Computed values

## Pt2TiO6 (platinum titanium oxide) (space group P4_2/mnm, no. 136), temperature: 300
Boltzmann equation in r²SCAN+U results
directionally averaged κL at 300 K (BTE, r2SCAN+U): 30.00 W m-1 K-1
lattice thermal conductivity along the least conductive direction at 300 K (BTE, r2SCAN+U): 26.70 W m-1 K-1
ratio of maximum to minimum directional lattice thermal conductivity at 300 K from the Boltzmann transport equation with r2SCAN+U: 1.37
mean fractional linewidth ⟨Γ/ω⟩ at T = 300 K from the r2SCAN+U phonon Boltzmann equation: 0.76 %
coherence fraction κC/κL at 300 K (r2SCAN+U, BTE): 1.13 %